Relaxed structures from a DFT study of interstitial Hf at the 30° Shockley partial in Si (Fd-3m)

They can include metastable forms and reference structures, such as a clean host or a free molecule. Learned potentials proposed many of the starting structures, and made any amorphous part.

The defect in the dipole's cell (HfSi576), relaxed in r2SCAN:
577
Lattice="20.5541 -18.8822 0.9265 19.5229 18.8822 -0.7957 0 0 15.3992" pbc="T T T"
Si 11.993 9.027 -0.314
Si 25.378 6.689 -0.182
Si 25.358 9.031 -0.188
Si 14.231 9.812 -0.202
Si 27.572 9.811 -0.249
Si 14.255 12.182 -0.182
Si 16.548 3.532 -0.081
Si 23.227 3.534 -0.062
Si 16.497 5.888 -0.148
Si 23.172 5.886 -0.121
Si 18.722 6.668 -0.12
Si 18.704 9.025 -0.139
Si 20.927 9.808 -0.134
Si 20.937 12.164 -0.109
Si 23.156 12.95 -0.133
Si 16.498 12.955 -0.12
Si 23.192 15.306 -0.07
Si 21.019 2.742 -0.04
Si 16.554 15.315 -0.048
Si 18.798 16.107 -0.024
Si 12.378 -0.415 0.143
Si 18.917 -0.398 0.09
Si 14.549 0.386 0.072
Si 21.123 0.388 0.072
Si 12.422 -2.782 0.267
Si 25.757 -2.745 0.259
Si 28.094 -6.663 0.408
Si 10.288 -6.037 0.436
Si 10.284 -3.729 0.436
Si 30.335 -3.449 0.449
Si 30.331 -5.843 0.51
Si 8.051 -6.736 0.564
Si 5.876 -2.771 0.671
Si 32.628 -2.771 0.781
Si 5.953 -0.392 0.845
Si 3.79 0.409 0.933
Si 33.012 -0.448 1.079
Si 39.54 -0.407 1.063
Si 37.343 0.395 1.112
Si 4.066 2.763 1.157
Si 6.334 3.528 1.241
Si 6.378 5.893 1.319
Si 33.141 3.594 1.387
Si 33.141 5.935 1.456
Si 8.627 6.646 1.52
Si 30.951 2.816 1.586
Si 28.716 6.684 1.641
Si 10.876 9.838 1.584
Si 9.185 -0.626 1.716
Si 31.016 0.478 1.682
Si 10.95 2.691 1.682
Si 13.136 5.877 1.683
Si 26.5 5.92 1.73
Si 15.355 9.031 1.737
Si 28.699 9.034 1.652
Si 28.865 -0.418 1.839
Si 13.174 3.514 1.765
Si 26.555 3.581 1.757
Si 19.841 5.881 1.812
Si 15.365 6.669 1.76
Si 22.057 6.666 1.802
Si 22.035 9.019 1.787
Si 17.587 9.81 1.782
Si 24.251 9.8 1.751
Si 24.252 12.149 1.774
Si 17.604 12.17 1.807
Si 19.834 12.954 1.824
Si 17.679 2.743 1.866
Si 24.365 2.752 1.861
Si 19.896 3.527 1.872
Si 19.884 15.311 1.893
Si 22.111 16.106 1.878
Si 15.596 -0.403 2.045
Si 22.284 -0.398 1.99
Si 11.245 0.365 2.038
Si 17.801 0.39 2.008
Si 24.495 0.397 1.953
Si 17.968 -16.118 2.082
Si 20.194 -15.322 2.069
Si 20.241 -12.964 2.146
Si 20.185 -3.535 2.119
Si 15.726 -2.757 2.131
Si 22.405 -2.752 2.128
Si 15.828 -12.163 2.193
Si 22.471 -12.18 2.165
Si 15.824 -9.813 2.225
Si 22.489 -9.82 2.197
Si 18.04 -9.028 2.191
Si 24.722 -9.042 2.247
Si 18.019 -6.674 2.181
Si 24.712 -6.679 2.226
Si 13.572 -5.909 2.243
Si 20.237 -5.89 2.173
Si 13.528 -3.556 2.193
Si 26.907 -3.532 2.221
Si 11.391 -9.068 2.348
Si 26.945 -5.896 2.307
Si 9.169 -2.886 2.327
Si 29.134 -2.722 2.315
Si 29.201 -9.854 2.407
Si 11.376 -6.73 2.371
Si 31.447 -6.661 2.476
Si 6.941 -5.956 2.5
Si 6.96 -3.618 2.544
Si 33.693 -5.897 2.663
Si 33.73 -3.528 2.737
Si 7.256 0.364 2.694
Si 35.999 -2.764 2.807
Si 2.721 -0.407 2.849
Si 0.532 0.398 2.897
Si 36.228 -0.402 3.031
Si 34.041 0.422 3.061
Si 7.478 2.704 3.149
Si 34.192 2.783 3.286
Si 32.06 6.704 3.415
Si 9.748 3.43 3.537
Si 9.753 5.822 3.479
Si 11.992 9.026 3.537
Si 29.833 3.65 3.556
Si 29.835 5.979 3.584
Si 11.988 6.646 3.581
Si 14.228 9.817 3.649
Si 27.579 9.812 3.585
Si 14.318 2.733 3.73
Si 27.61 2.796 3.68
Si 16.493 5.883 3.701
Si 23.179 5.884 3.724
Si 18.719 6.666 3.728
Si 25.39 6.673 3.672
Si 18.704 9.024 3.709
Si 25.367 9.023 3.665
Si 20.928 9.808 3.714
Si 14.247 12.188 3.671
Si 20.943 12.165 3.738
Si 16.49 12.959 3.732
Si 23.165 12.951 3.713
Si 27.655 0.424 3.783
Si 21.028 2.742 3.804
Si 16.543 3.525 3.769
Si 23.236 3.53 3.778
Si 16.54 15.319 3.804
Si 23.214 15.309 3.774
Si 18.782 16.107 3.828
Si 18.955 -0.398 3.923
Si 25.518 -0.437 3.934
Si 21.158 0.389 3.904
Si 21.279 -16.117 3.987
Si 16.886 -15.314 4.031
Si 23.52 -15.323 4.016
Si 19.058 -2.752 4.031
Si 12.227 -0.432 4.047
Si 14.439 0.383 3.951
Hf 30.057 1.106 3.958
Si 16.917 -12.958 4.105
Si 23.576 -12.964 4.093
Si 19.138 -12.173 4.08
Si 19.148 -9.816 4.112
Si 21.372 -9.034 4.119
Si 21.355 -6.677 4.107
Si 16.904 -5.896 4.106
Si 23.584 -5.9 4.138
Si 16.85 -3.543 4.055
Si 23.536 -3.543 4.077
Si 12.416 -2.777 4.123
Si 25.774 -2.777 4.132
Si 25.818 -12.191 4.161
Si 12.51 -9.842 4.241
Si 25.843 -9.824 4.186
Si 14.716 -9.036 4.163
Si 14.694 -6.686 4.155
Si 28.082 -9.046 4.306
Si 28.088 -6.668 4.263
Si 10.245 -5.917 4.292
Si 10.226 -3.556 4.298
Si 30.322 -3.468 4.312
Si 8.045 -6.724 4.406
Si 30.322 -5.853 4.366
Si 5.917 -2.793 4.51
Si 32.567 -2.689 4.63
Si 6.132 -0.431 4.632
Si 3.924 0.39 4.737
Si 32.677 -0.312 4.841
Si 39.49 -0.408 4.932
Si 37.298 0.399 4.988
Si 4.085 2.754 4.997
Si 6.348 3.518 5.075
Si 6.386 5.885 5.16
Si 33.175 3.632 5.268
Si 33.147 5.965 5.334
Si 8.632 6.643 5.366
Si 10.877 9.837 5.436
Si 10.924 2.678 5.545
Si 13.127 5.866 5.536
Si 28.689 6.71 5.517
Si 28.687 9.052 5.496
Si 13.159 3.498 5.618
Si 26.537 3.529 5.648
Si 26.495 5.884 5.593
Si 15.36 6.661 5.608
Si 22.059 6.663 5.648
Si 15.353 9.025 5.582
Si 22.036 9.015 5.634
Si 17.586 9.807 5.629
Si 24.251 9.797 5.598
Si 24.249 12.145 5.625
Si 17.684 2.743 5.71
Si 24.338 2.745 5.716
Si 31.021 2.887 5.698
Si 19.9 3.527 5.717
Si 19.843 5.881 5.658
Si 17.607 12.167 5.65
Si 19.838 12.953 5.669
Si 19.891 15.31 5.732
Si 22.12 16.107 5.716
Si 15.631 -0.404 5.848
Si 17.827 0.391 5.827
Si 17.956 -16.117 5.942
Si 20.183 -15.319 5.924
Si 22.249 -0.406 5.855
Si 24.446 0.395 5.854
Si 20.236 -12.962 5.999
Si 22.467 -12.174 6.018
Si 22.489 -9.814 6.048
Si 18.042 -9.025 6.043
Si 18.016 -6.673 6.034
Si 20.234 -5.892 6.025
Si 13.534 -3.56 6.04
Si 20.178 -3.538 5.969
Si 15.732 -2.758 5.971
Si 22.396 -2.758 5.98
Si 29.095 -0.419 5.968
Si 11.092 0.346 5.987
Si 15.836 -12.152 6.051
Si 15.827 -9.805 6.081
Si 24.724 -9.034 6.1
Si 24.721 -6.669 6.081
Si 13.576 -5.913 6.084
Si 26.946 -3.512 6.1
Si 11.389 -9.075 6.172
Si 11.379 -6.737 6.17
Si 26.959 -5.882 6.166
Si 29.209 -2.746 6.228
Si 29.203 -9.857 6.256
Si 31.444 -6.665 6.328
Si 9.144 -2.876 6.304
Si 6.935 -5.96 6.353
Si 6.944 -3.623 6.421
Si 31.139 0.656 6.427
Si 33.68 -5.872 6.504
Si 33.706 -3.49 6.568
Si 2.773 -0.405 6.645
Si 7.096 0.392 6.644
Si 35.98 -2.752 6.654
Si 0.578 0.397 6.702
Si 36.119 -0.386 6.87
Si 33.871 0.419 6.934
Si 9.144 -0.624 6.958
Si 7.452 2.722 7.018
Si 34.175 2.768 7.169
Si 9.748 5.827 7.333
Si 32.024 6.726 7.282
Si 9.735 3.439 7.393
Si 29.796 5.996 7.443
Si 11.986 6.645 7.432
Si 11.994 9.024 7.386
Si 27.567 9.817 7.434
Si 29.774 3.67 7.501
Si 16.499 5.886 7.547
Si 25.379 6.665 7.524
Si 25.361 9.015 7.512
Si 14.229 9.817 7.49
Si 14.251 12.189 7.501
Si 14.332 2.733 7.575
Si 27.631 2.752 7.577
Si 16.55 3.53 7.615
Si 23.22 3.527 7.637
Si 23.169 5.88 7.577
Si 18.723 6.667 7.576
Si 18.705 9.023 7.556
Si 20.929 9.806 7.562
Si 20.938 12.163 7.586
Si 23.158 12.949 7.562
Si 16.496 12.958 7.572
Si 16.55 15.318 7.635
Si 23.194 15.305 7.625
Si 27.758 0.393 7.706
Si 21.014 2.739 7.658
Si 18.795 16.107 7.668
Si 21.289 -16.118 7.828
Si 12.38 -0.415 7.84
Si 18.916 -0.4 7.782
Si 25.569 -0.407 7.78
Si 14.551 0.386 7.768
Si 21.121 0.385 7.764
Si 16.877 -15.325 7.896
Si 23.529 -15.326 7.855
Si 23.581 -12.967 7.936
Si 19.134 -12.176 7.934
Si 16.842 -3.538 7.906
Si 23.529 -3.544 7.925
Si 19.05 -2.752 7.883
Si 16.914 -12.966 7.962
Si 25.824 -12.198 8.006
Si 19.147 -9.819 7.964
Si 25.846 -9.83 8.034
Si 14.709 -9.03 8.015
Si 21.37 -9.036 7.97
Si 14.684 -6.682 8.009
Si 21.354 -6.679 7.957
Si 16.895 -5.892 7.958
Si 23.579 -5.9 7.988
Si 12.423 -2.782 7.965
Si 25.753 -2.755 7.973
Si 12.494 -9.813 8.098
Si 28.092 -6.674 8.119
Si 10.288 -6.04 8.133
Si 10.284 -3.731 8.134
Si 28.084 -9.052 8.156
Si 30.335 -5.879 8.238
Si 30.349 -3.506 8.199
Si 8.048 -6.732 8.251
Si 5.878 -2.774 8.365
Si 32.596 -2.706 8.516
Si 5.956 -0.394 8.538
Si 3.794 0.409 8.624
Si 39.534 -0.406 8.741
Si 37.335 0.397 8.776
Si 32.806 -0.351 8.924
Si 4.068 2.762 8.854
Si 6.336 3.527 8.939
Si 6.379 5.891 9.018
Si 33.105 3.602 9.119
Si 33.133 5.942 9.179
Si 8.628 6.641 9.221
Si 10.882 9.821 9.292
Si 9.186 -0.627 9.414
Si 10.952 2.69 9.38
Si 30.892 2.892 9.385
Si 13.137 5.874 9.382
Si 26.492 5.899 9.446
Si 28.672 6.764 9.358
Si 15.357 9.029 9.427
Si 28.675 9.089 9.354
Si 24.251 9.8 9.446
Si 13.176 3.512 9.463
Si 26.528 3.543 9.5
Si 19.839 5.881 9.511
Si 15.367 6.667 9.455
Si 22.056 6.665 9.501
Si 22.035 9.017 9.485
Si 17.589 9.809 9.477
Si 24.252 12.149 9.47
Si 17.607 12.169 9.498
Si 19.836 12.952 9.519
Si 17.676 2.743 9.565
Si 24.332 2.745 9.57
Si 19.892 3.526 9.572
Si 19.888 15.309 9.584
Si 22.114 16.106 9.572
Si 15.597 -0.402 9.742
Si 22.245 -0.404 9.697
Si 28.815 -0.386 9.672
Si 11.246 0.364 9.737
Si 17.8 0.391 9.704
Si 24.437 0.391 9.676
Si 17.973 -16.121 9.789
Si 20.196 -15.323 9.771
Si 20.242 -12.966 9.846
Si 20.176 -3.539 9.818
Si 15.726 -2.755 9.829
Si 22.392 -2.756 9.828
Si 15.821 -12.16 9.899
Si 22.471 -12.181 9.865
Si 15.822 -9.811 9.928
Si 22.487 -9.822 9.897
Si 18.038 -9.029 9.891
Si 24.72 -9.044 9.947
Si 18.015 -6.676 9.881
Si 24.709 -6.683 9.929
Si 13.571 -5.905 9.943
Si 20.232 -5.894 9.873
Si 13.528 -3.553 9.892
Si 26.902 -3.534 9.936
Si 26.941 -5.897 10.011
Si 9.17 -2.887 10.025
Si 29.126 -2.714 10.02
Si 30.878 0.618 9.956
Si 29.204 -9.86 10.109
Si 11.385 -9.06 10.053
Si 11.375 -6.723 10.072
Si 31.46 -6.686 10.184
Si 6.941 -5.958 10.196
Si 6.96 -3.619 10.241
Si 33.702 -5.905 10.352
Si 33.749 -3.538 10.414
Si 7.254 0.361 10.393
Si 36.017 -2.775 10.502
Si 2.726 -0.407 10.538
Si 0.54 0.399 10.577
Si 36.296 -0.42 10.707
Si 34.13 0.377 10.771
Si 7.479 2.702 10.848
Si 34.197 2.756 10.989
Si 32.026 6.716 11.123
Si 9.749 3.427 11.237
Si 9.754 5.818 11.18
Si 11.998 9.014 11.24
Si 29.787 3.719 11.282
Si 29.785 6.029 11.263
Si 11.991 6.637 11.283
Si 14.234 9.805 11.343
Si 27.568 9.835 11.3
Si 14.318 2.734 11.431
Si 27.648 2.766 11.42
Si 16.493 5.885 11.4
Si 23.172 5.887 11.428
Si 18.719 6.667 11.428
Si 25.38 6.682 11.374
Si 18.704 9.025 11.407
Si 25.361 9.031 11.365
Si 20.928 9.809 11.413
Si 14.261 12.171 11.357
Si 20.942 12.166 11.436
Si 16.501 12.948 11.428
Si 23.165 12.953 11.41
Si 21.016 2.743 11.509
Si 16.542 3.527 11.47
Si 23.22 3.534 11.488
Si 16.559 15.306 11.495
Si 23.212 15.31 11.472
Si 18.797 16.103 11.524
Si 18.94 -0.398 11.627
Si 25.516 -0.402 11.629
Si 21.137 0.389 11.612
Si 27.689 0.397 11.563
Si 21.288 -16.118 11.684
Si 16.882 -15.317 11.731
Si 23.527 -15.323 11.714
Si 19.054 -2.752 11.732
Si 12.228 -0.43 11.747
Si 14.441 0.384 11.651
Si 16.918 -12.961 11.804
Si 23.58 -12.964 11.792
Si 19.138 -12.174 11.779
Si 19.146 -9.818 11.812
Si 21.37 -9.036 11.819
Si 21.35 -6.679 11.806
Si 16.902 -5.894 11.806
Si 23.576 -5.901 11.837
Si 16.847 -3.542 11.755
Si 23.522 -3.545 11.774
Si 12.417 -2.775 11.823
Si 25.741 -2.749 11.819
Si 25.821 -12.19 11.861
Si 12.508 -9.835 11.944
Si 25.846 -9.823 11.885
Si 14.713 -9.03 11.862
Si 14.693 -6.681 11.855
Si 28.086 -9.045 12.004
Si 28.094 -6.665 11.96
Si 10.243 -5.912 11.994
Si 10.225 -3.552 11.999
Si 30.344 -3.457 12.001
Si 8.039 -6.709 12.114
Si 30.333 -5.848 12.059
Si 5.918 -2.797 12.211
Si 32.634 -2.742 12.335
Si 6.129 -0.434 12.332
Si 3.92 0.389 12.436
Si 30.929 0.616 12.421
Si 39.531 -0.412 12.623
Si 32.993 -0.407 12.658
Si 37.355 0.395 12.665
Si 4.087 2.752 12.697
Si 6.349 3.516 12.774
Si 33.137 3.609 12.94
Si 6.387 5.884 12.86
Si 33.143 5.946 13.018
Si 30.937 2.863 13.1
Si 8.633 6.641 13.065
Si 10.877 9.834 13.133
Si 10.923 2.677 13.246
Si 13.128 5.863 13.239
Si 28.688 6.735 13.216
Si 28.684 9.068 13.209
Si 13.16 3.496 13.32
Si 26.531 3.556 13.333
Si 26.492 5.908 13.293
Si 15.36 6.66 13.31
Si 15.355 9.025 13.284
Si 22.033 9.02 13.336
Si 17.588 9.805 13.331
Si 24.246 9.807 13.297
Si 24.245 12.152 13.326
Si 28.982 -0.354 13.407
Si 17.681 2.745 13.414
Si 24.336 2.748 13.418
Si 19.896 3.529 13.422
Si 19.841 5.883 13.361
Si 22.057 6.668 13.352
Si 17.609 12.165 13.354
Si 19.839 12.952 13.371
Si 19.894 15.31 13.436
Si 22.122 16.107 13.418
Si 17.823 0.393 13.534
Si 24.424 0.393 13.539
Si 17.972 -16.118 13.631
Si 20.195 -15.318 13.62
Si 15.63 -0.403 13.552
Si 22.233 -0.403 13.56
Si 20.242 -12.961 13.696
Si 15.829 -12.156 13.743
Si 22.47 -12.174 13.716
Si 22.49 -9.815 13.747
Si 18.04 -9.027 13.742
Si 18.014 -6.675 13.734
Si 20.231 -5.893 13.725
Si 13.535 -3.557 13.742
Si 20.174 -3.539 13.67
Si 15.732 -2.756 13.673
Si 22.388 -2.755 13.678
Si 11.091 0.345 13.688
Si 15.824 -9.808 13.777
Si 24.723 -9.035 13.798
Si 24.717 -6.672 13.776
Si 13.577 -5.909 13.785
Si 26.92 -3.512 13.774
Si 29.155 -2.688 13.85
Si 11.387 -9.066 13.873
Si 11.379 -6.73 13.871
Si 26.952 -5.881 13.855
Si 29.204 -9.859 13.954
Si 31.449 -6.666 14.02
Si 9.143 -2.875 14.005
Si 6.934 -5.958 14.064
Si 6.942 -3.622 14.128
Si 33.701 -5.919 14.2
Si 33.752 -3.559 14.261
Si 7.092 0.392 14.346
Si 36.011 -2.777 14.352
Si 2.775 -0.405 14.352
Si 0.581 0.397 14.413
Si 36.242 -0.415 14.566
Si 34.07 0.412 14.593
Si 9.142 -0.623 14.659
Si 7.45 2.721 14.719
Si 34.198 2.77 14.827
Si 9.746 5.827 15.033
Si 32.03 6.719 14.962
Si 9.733 3.439 15.093
Si 29.843 3.573 15.086
Si 29.827 5.922 15.091
Si 11.985 6.647 15.132
Si 27.657 2.778 15.242
Si 27.81 0.432 15.314
Si 14.331 2.732 15.278
Si 25.614 -0.395 15.43
Si 21.292 -16.117 15.529
Si 16.887 -15.317 15.576
Si 23.532 -15.326 15.555
Si 23.583 -12.966 15.636
Si 19.139 -12.173 15.63
Si 16.843 -3.538 15.607
Si 23.533 -3.536 15.619
Si 19.052 -2.751 15.585
Si 16.919 -12.96 15.651
Si 25.825 -12.196 15.705
Si 19.149 -9.817 15.662
Si 25.847 -9.826 15.732
Si 14.71 -9.033 15.712
Si 21.373 -9.033 15.669
Si 14.684 -6.684 15.708
Si 21.357 -6.675 15.655
Si 16.896 -5.892 15.658
Si 23.583 -5.895 15.685
Si 12.496 -9.818 15.791
Si 28.087 -9.044 15.851
